LiGe [Immm] by DFT-PBE => DOS within ~0.2 eV of EF 0.185 states/eV per atom, ⟨vF⟩ 6.391 10⁵ m/s